* α-Sr2V2O7: DFT (r2SCAN) vibrational free energy (50 K) 68 meV/atom, vibrational free energy (100 K) 66 meV/atom, vibrational free energy (200 K) 54 meV/atom, vibrational free energy (298 K) 35 meV/atom, vibrational free energy (600 K) -61 meV/atom, vibrational free energy (1000 K) -241 meV/atom